First-principles data

ScGe2Cl6F (P-6m2); evGW0 from PBE; Eg^dir (evGW₀) 3.71 eV
KScSe2 (R-3m, #166); evGW0 from r2SCAN; Eg^dir (evGW₀) 4.17 eV
KSnSeCl (Pmn21, #31); evGW0 from r2SCAN; Eg^dir (evGW₀) 1.86 eV
Na5Li3Nb8O24 (R3, #146); evGW0 from r2SCAN; Eg^dir (evGW₀) 5.32 eV
Na2TiO3 (C2/m, #12); evGW0 from r2SCAN; Eg^dir (evGW₀) 6.18 eV
lithium barium orthophosphate (P31c, #159); evGW0 from r2SCAN; Eg^dir (evGW₀) 7.95 eV
inverse spinel dizinc stannate (P4122, #91); evGW0 from r2SCAN; Eg^dir (evGW₀) 4.04 eV
LiSi2N3 (Cmc21, #36); evGW0 from r2SCAN; Eg^dir (evGW₀) 8.09 eV